First-principles data

[r²SCAN] ordered Ba0.75Ca0.25Al2 (Pmma): bulk modulus = 41 GPa
[RPBE] Fe5Pt2 (I4/mmm), pH: 0, face: (0 0 1): H adsorption potential (RPBE) = 0.10 V, RPBE electrosorption valence of hydrogen = 1, OH adsorption potential (RPBE) = 0.77 V, RPBE-calculated electrosorption valency of adsorbed OH = -1
[r²SCAN] Ta (P4132): net spin moment = 0.00 Bohr magnetons per atom
[HSE] La4Ga3IrO12 (P21/c): calculated band gap = 4.08 eV